Computed values

At the HSE level, a magnesium–magnesium defect pair (Mg(Ga)–Mg(Ga)) in wurtzite gallium(III) nitride (charge -1, spin 1/2, about Cs symmetry, nucleus: Ga with 4 N at 1.92 to 1.97 Å, 4.53 Å from the atom with the most spin, mean of 2 alike) shows a nuclear quadrupole coupling constant (NQCC) of gallium-69 of -8.45 MHz, an electric field gradient asymmetry parameter of 0.53, a net unpaired spin inside the atomic Voronoi polyhedron of 0.001 electrons, an integrated s spin density inside the atomic PAW sphere of -0.001 electrons, a p-orbital spin population in the atom's PAW sphere of 0.001 electrons and a d contribution to the site's PAW-sphere spin magnetisation of 0.001 electrons.
At the r²SCAN ΔSCF level, Ca on Ga's site next to interstitial Ga in beta-Ga2O3 in C2/m (charge 0, on the Ga site with 6 O at 1.94 to 2.07 Å, atom: Ga with 4 O at 1.94 to 2.04 Å and 1 Ga at 2.25 Å, part of the defect) (remark: such values missed their lab check, which had only other elements) shows a Ga 2p binding energy minus its site-averaged value in the defect-free lattice of -0.67 eV, an initial-state component of the Ga 2p XPS chemical shift, referenced to the mean of all gallium sites in the defect-free crystal of -0.03 eV and a final-state contribution to the Ga 2p core-level shift relative to the average over Ga sites in the perfect crystal of -0.64 eV.
At the r²SCAN+rVV10 with HSE06 band edges level, interstitial zinc (Zn(i)) in Al4Sb3As in P-43m (alloy with ordered site occupancies) (remark: a further charge may be stable; a charge may not be stable; a lower state may be missing) shows a highest thermodynamically stable charge state of 2 e.
According to r²SCAN-D4//ωB97X-D3(BJ), the gas-phase protolysis GeCl4 + PH3 → GeCl3PH2 + HCl (remark: the same calculation in ωB97M-V missed its lab check on activation energies) has an activation enthalpy at 298 K relative to the separated reactants on the singlet surface of 125.5 kJ mol⁻¹.
According to GGA-PBEsol, 4-atom Cu nucleus on H-terminated Si(110) (1 H per top Si) (most stable structure located, not reacted with the substrate) (remark: the same calculation in r2SCAN+rVV10 missed its lab check; includes a change of depth between the clusters; rests on an intact structure that is metastable against reacting with the surface) has an energy cost of dividing into two surface-bound clusters with 2 and 2 atoms of 1.55 eV.
According to HSE06+D3(BJ), Mo_Al near the a-Al2O3/monolayer MoS2 interface (site in the amorphous Al2O3 film, 2.3 Å off interface 1, CN = 4 (O)) (remark: one site in one model) has a total spin moment in charge state +1 of 2 μB, a nearest-neighbor distance of the Mo atom, to O, charge state +1 of 1.859 Å, a partial charge of the molybdenum atom from intrinsic atomic orbitals, charge state +1 of 1.65 e and a Hirshfeld spin moment of the Mo atom carrying the most spin, charge state +1 of 1.59 μB.
At the GGA-PBEsol level, randomly distributed substitutional Pd on Ru sites in ruthenium metal in P63/mmc (3.1 defects per 100 lattice sites) shows a density of states at the Fermi level of 0.88 states/(eV atom).
According to HSE, germanium-site iron (Fe(Ge)) in tetragonal germanium oxide (most favourable atomic arrangement for each defect charge) (remark: the supercell may bias an open shell's anisotropy; not checked against measurements) has a minimum principal component of the elastic dipole tensor, charge state -1, Fermi level at the valence band maximum (positive for expansion) of 4.1 eV, a middle eigenvalue of the elastic dipole tensor, charge state -1, EF at the valence band maximum (positive for lattice expansion) of 9.8 eV and a largest principal elastic dipole component, q = -1, Fermi level referenced to and set at the VBM (positive sign for lattice dilation) of 10.1 eV.
According to HSEsol, an oxygen–beryllium defect pair (O(i)–Be(Si)) in 4H-carborundum in P63mc (most favourable atomic arrangement for each defect charge) (remark: not checked against measurements) has a lowest principal value of the force dipole tensor at defect charge q = 0 (positive when it dilates the crystal) of -8.5 eV, a middle principal value of the elastic dipole tensor Pij at q = 0 (positive = expands the crystal) of 8.5 eV and a largest eigenvalue of the defect force-dipole tensor at charge 0 (positive when the defect expands the lattice) of 19.6 eV.
According to RPBE//rev-vdW-DF2, the reaction Al(CH3CH(CH2)CH3)3Cl* → Al(CH3CH(CH2)CH3)3* + Cl* on Al/Cu-terminated η2-CuAl(001) (axes b < c < a) (remark: this method puts whole depositions too far uphill; a pose with a barely broken bond is lower) has a reaction energy with each species adsorbed separately of -0.09 eV.
At the CCSD(T)//ωB97X-D3(BJ) level, the gas-phase dissociative electron attachment e⁻ + Ni(MeCp)(OH) → Ni(MeCp) + OH⁻ (remark: not checked against measurements) shows an Eth (thermochemical, 0 K) of 2.39 eV.
At the rev-vdW-DF2 level, the reaction Sc(Me-amd)Cp2* + H* → ScCp2* + HMe-amd* on Al/Sc-terminated Al3Sc(111) precovered with 6.9 H per nm² (2.03 nm² cell, HMe-amd: N,N'-dimethylacetamidine, Me-amd: N,N'-dimethylacetamidinate) (remark: this method missed its lab check on clean surfaces' barriers; the layer rearranges into a higher form than its reference, and a lower one may exist; the search may have missed a lower arrangement of the layer; only an estimate, as no saddle converged) shows an activation energy relative to the separately adsorbed reactants of 2.29 eV.